First-principles data

Formula; Case; Theory; Remark; Hill bulk modulus, BH [GPa]; Polycrystalline shear modulus in the Hill approximation [GPa]
polar orthorhombic (Pca21) Hf0.5Zr0.5O2 with Ti on 12.5% of the cation sites; stress-free, one quasi-random Hf14Zr14Ti4O64 cell; LDA; "not checked against measurements; uncertain, as one strain is very soft"; 214; 110
V/N co-substituted polar orthorhombic HfO₂, V at 6.25% of the cation sublattice and N at 3.12% of the anion sublattice; 0 GPa, Hf₃₀V₂O₆₂N₂ quasirandom supercell, single configuration; r²SCAN+rVV10; not checked against measurements; 192; 109
Sm-substituted polar orthorhombic HfO₂ with Sm on 6.25% of cation sites and 1.56% of the O sites vacant to compensate it; 0 GPa, Hf₃₀Sm₂O₆₃ quasirandom supercell, single configuration; HSE06; not checked against measurements; 207; 106
Cr-substituted polar orthorhombic HfO₂ with Cr on 18.8% of cation sites and 4.69% of the O sites vacant to compensate it; 0 GPa, Hf₂₆Cr₆O₆₁ quasirandom supercell, single configuration; HSE06; "not checked against measurements; uncertain, as one strain is very soft"; 141; 72
monoclinic (P21/c) Hf0.5Zr0.5O2 with Al on 12.5% of the cation sites, Ti on 6.25% of the cation sites and compensating vacancies on 3.12% of the O sites; stress-free, one quasi-random Hf13Zr13Al4Ti2O62 cell; r²SCAN+rVV10; not checked against measurements; 201; 89
Mn-substituted polar orthorhombic HfO₂ with Mn on 3.12% of cation sites and 1.56% of the O sites vacant to compensate it; 0 GPa, Hf₃₁MnO₆₃ quasirandom supercell, single configuration; PBEsol; not checked against measurements; 212; 106
monoclinic (P21/c) ZrO2 with Si on 6.25% of the cation sites and uncompensated vacancies on 1.56% of the O sites; stress-free, one quasi-random Zr30Si2O63 cell; r²SCAN+rVV10; not checked against measurements; 199; 86
Gd/F co-substituted polar orthorhombic ZrO₂, Gd at 3.12% of the cation sublattice and F at 1.56% of the anion sublattice; 0 GPa, Zr₃₁GdO₆₃F quasirandom supercell, single configuration; r²SCAN; not checked against measurements; 202; 104